DFT results

r2SCAN+rVV10 run on amorphous HfO2 with 6.7 OH per nm², reaction O-H* + HfCl4 → O-HfCl3* + HCl at a full inhibitor layer of butyl(dimethylamino)dimethylsilane (bound by SiMe2(nBu)(NMe2) + H* → SiC6H15* + C2H7N; 2.5 per nm²), less one molecule per cell,, 1.19 nm² cell (remark: one patch of a glass that a learned potential made) finished: Bader charge of the reacting O atom at the transition state = -1.28 e, Bader charge of the reacting H atom at the transition state = 0.40 e, Bader charge of the reacting Hf atom at the transition state = 2.46 e, Bader charge of the reacting Cl atom at the transition state = -0.41 e